Simulation summary

- LaAuCu₄ (F4̄3m): LDA DOS near E_F (about ±0.2 eV) 0.461 states/eV per atom
- Gd2Si2O7 (C2/m), +1.5% biaxial strain in the (100) plane: rigid-ion Morse (force field) frequency of the lowest Γ-point optical mode (negative values denote imaginary frequencies) 91.83 cm-1
- ilmenite CdSnO3 (R-3), -0.75% uniaxial strain along [11-20]: PBEsol volume 13.0 Å³/atom
- TiTaNi (Fmmm): WC DOS near E_F (about ±0.2 eV) 1.063 states/eV per atom
- Rb₂NaRhI₄Br₂ (C2/m): PBEsol relative permittivity ε_r (electronic contribution, averaged over directions) 4.054, isotropically averaged refractive index n(λ → ∞) 2.014
- Pb₂CdS₃ (Immm): HSE06 (remark: without LO-TO splitting) highest-frequency Γ mode without LO–TO splitting 235 cm-1
- monoclinic zinc tungstate, uniaxial strain ∥ [010]: -2%: DD-RSH-CAM calculated E_g 5.73 eV
- Nb₃W₅ (Cmmm): PBEsol DOS near E_F (about ±0.2 eV) 0.456 states/eV per atom
- orthorhombic tantalum(V) nitride: PBE0+SOC calculated E_g 2.98 eV
- W2N (P63/mmc), +1.5% biaxial strain in the (10-10) plane: PET-MAD-S 1.6 (machine-learned potential) volume 12.3 Å³/atom
- ordered Si₀.₅Ge₀.₁₂₅Sn₀.₃₇₅ (P4̄3m): HSE06 compression modulus 69 GPa
- C15 CsBi₂: r2SCAN ΔH_f -0.35 eV per atom
- SrRuNi (Imma): r2SCAN DOS near E_F (about ±0.2 eV) 0.881 states/eV per atom
- PtSBr₂ (P2₁/m), -2% equibiaxial strain in (100): r2SCAN+rVV10 frequency of the lowest Γ-point optical mode (negative values denote imaginary frequencies) 35.23 cm-1
- ordered SrTe₀.₅S₀.₅ (P4/mmm): LDA (remark: doubtful: it includes the strain energy of another functional's geometry) ΔE_mix vs. Fm3̄m SrS and Fm3̄m SrTe 104.1 meV atom⁻¹
- TaMoS₃Te (P3m1), +1% equibiaxial strain in (0001): r2SCAN+rVV10 (remark: doubtful: a missing or small moment may come from starting with too little spin, or none) DOS near E_F (about ±0.2 eV) 0.603 states/eV per atom, maximum spin magnetic moment on a single atom 0.000 μB